Computed values

crystal  symmetry  case  theory  unit-cell parameter a [Å]  lattice parameter c [Å]  crystallographic density D_x [g/cm³]  average nearest-neighbor distance [Å]
MoAlGeN  P-6m2, No. 187  at a pressure of 1.5 GPa  rev-vdW-DF2  2.876  15.28  6.359  2.364